Calculated properties

[r2SCAN+rVV10] Si(100)-(2×1), with one H on each dimer atom, HfCl4 adsorbed, 1.18 nm² cell: minimum Hf(molecule)–H(surface) distance = 2.32 Å